DFT results

| compound | space group | system | theory | remark | result | measured |
|---|---|---|---|---|---|---|
| Al6PSb2As3 | #6 | - | mBJ | - | hole effective mass mh* harmonically averaged over directions 0.304 m_e | - |
| AgAl6 | #148 | (11-20) slab, 11.3 Å thin film | LDA | - | electronic density of states near the Fermi level (within about 0.2 eV) 0.409 states/eV per atom | - |
| body-centered cubic tungsten | - | - | GGA-PBEsol | - | a-axis lattice constant 3.153 Å; ρ 19.48 g cm⁻³; average nearest-neighbour interatomic distance 2.731 Å; shortest interatomic distance 2.731 Å | a = 3.16 Å (bcc, 298 K), density 19.3 g/cm³ (cubic) |
| CoCuAl2 | #123 | Al_Cu^{0}, 32-atom cell, μi = μi(pure element) | r²SCAN | doubtful: it includes the strain energy of another functional's geometry | formation energy E_f 0.71 eV | - |
| ordered Sn0.2Si0.8C | #156 | P_C (site 3 of 5), 1 in every 20 substituted | GGA-PBEsol | doubtful | substitution energy 1.45 eV | - |
| Si2CGe | #156 | V_Ge^{0}, 36-atom cell, μi = μi(pure element) | PBEsol+D3(BJ) | doubtful: it includes the strain energy of another functional's geometry | formation energy E_f -0.97 eV | - |
| V2S3Se | P3m1 | Br substituting for S (site 3 of 3), 1 in 12 | r²SCAN+rVV10 | - | electronic density of states near the Fermi level (within about 0.4 eV) 0.255 states/eV per atom; spin polarization ratio near the Fermi energy -34.31 %; net spin magnetic moment per cell 6.507 μB; maximum atom-resolved spin moment 0.999 μB | - |
| Bi2InSbTe6 | #8 | freestanding sheet, 2-layer | PBE+D3(BJ) | doubtful | electron affinity 4.78 eV | - |
| Sn5ZnO6 | #6 | freestanding sheet, 1-layer slab | PBE+D3(BJ) | - | cleavage energy Ecl 0.46 J m-2 | - |
| monoclinic InGaO3 | #12 | (100) slab, 12.9 Å thin film | revPBE+D3(BJ) | - | valence band maximum below the vacuum level 6.62 eV | - |
| ordered Sn0.25Ge0.5Si0.25O2 | #47 | - | HSE06@PBE | - | computed widest band gap in the vicinity of the Fermi level 2.968 eV; computed energy separation between the highest filled and lowest empty states 2.968 eV | - |
| Au4PbSiP4 | #38 | - | GGA-PBEsol | - | ρ 9.615 g cm⁻³; average nearest-neighbour interatomic distance 2.337 Å; a-axis lattice constant 10.91 Å; lattice parameter b 3.180 Å; cell parameter along the c axis 11.42 Å; average distance between Pb and its 9 nearest neighbours 3.367 Å | - |
| CuInTe2 | C2/m | - | PET-OMAD-S (machine-learned potential) | - | lowest zone-center optical phonon frequency (negative if imaginary) 58.38 cm⁻¹ | - |
| ordered PtSi0.75Ge0.25 | #6 | - | GGA-PBEsol | - | formation energy from the elements -0.67 eV/atom | - |
| LiAg2Cd | #225 | (110) slab, 6.9 Å thin film | r²SCAN | doubtful: it includes the strain energy of another functional's geometry | γ_surf 0.83 J m-2 | - |
| ThReB4 | #65 | - | GGA-PBEsol | - | electronic density of states near the Fermi level (within about 0.4 eV) 0.282 states/eV per atom | - |
| HfZrSi2O8 | I-4m2 | - | GGA-PBEsol | - | volume 10.8 Å³/atom | - |
| TiSn2S3Se3 | P3m1 | Sb substituting for Sn (site 2 of 2), 1 in 8 | LDA | doubtful: it includes the strain energy of another functional's geometry | substitution energy 0.85 eV | - |
| zinc-blende HgSe | F-43m | (110) surface, 17.4 Å film | LDA | - | electron affinity 5.40 eV | - |
| ordered Mg0.5Zn0.5O | #12 | (010) slab, 4.5 Å thin film | GGA-PBE | - | valence band maximum below the vacuum level 4.45 eV | - |
| Sc2VN3 | P-3m1 | Cd substituting for V, 1 in 4 | PET-OMat-S (machine-learned potential) | - | substitution energy 4.42 eV | - |
| MgNi2P | #62 | (100) slab, 6.4 Å thin film | GGA-PBE | - | computed energy band gap 0.00 eV | - |
| KIn4 | #139 | (100) slab, 7.4 Å thin film | LDA | - | electronic density of states near the Fermi level (within about 0.2 eV) 0.622 states/eV per atom | - |
| LiSb | P4/mmm | - | SCAN | doubtful | electronic density of states near the Fermi level (within about 0.4 eV) 0.332 states/eV per atom | - |
| C54 titanium disilicide | - | (001) slab, 8.5 Å thin film | vdW-DF-cx | doubtful: it includes the strain energy of another functional's geometry | γ_surf 2.28 J m-2 | - |
| Th2SbO2I | #99 | Se_I, 1 in every 4 substituted | AM05 | doubtful: it includes the strain energy of another functional's geometry | substitution energy -0.61 eV | - |
| CoNiGeSi | #25 | - | PET-OMat-S (machine-learned potential) | doubtful: it relaxed to a cell whose proportions differ from the given one's by over 8% | Voigt–Reuss–Hill shear modulus 43.53 GPa; VRH-averaged elastic modulus E 120.0 GPa; Poisson's ratio (Voigt–Reuss–Hill average) 0.378; longitudinal sound speed in the polycrystalline material 5.484 km/s; transverse sound velocity vt of the polycrystalline aggregate 2.427 km/s; Debye temperature derived from elastic moduli 353.6 K | - |
| YNbO4 | P2/c | neutral Y vacancy, 24-atom cell | HSE03 | - | computed widest band gap in the vicinity of the Fermi level 1.955 eV; computed energy separation between the highest filled and lowest empty states 0.989 eV; net spin magnetic moment per cell 3 μB; maximum atom-resolved spin moment 0.481 μB | undoped YNbO4 (C2/c): optical gap 4.3 eV (luminescence excitation spectrum) |
| ordered Si0.5Ge2.5N4 | #6 | Si_Ge^{0} (site 4 of 5), supercell of 28 atoms | GGA-PBEsol | - | mean outward relaxation of the nearest neighbours around the defect -0.080 Å; maximum change in position of a host atom 0.089 Å | - |
| BiSc2N3 | #71 | (010) slab, 9.6 Å thin film | GGA-PBE | - | electron affinity 2.18 eV | - |
| ScGaO3 | #161 | - | HSE | - | computed energy band gap 5.73 eV | - |
| antifluorite lithium selenide | #225 | - | LDA | - | formation energy from the elements -1.31 eV/atom | formation enthalpy -417 kJ/mol (CaF2 structure (C1), 298 K) |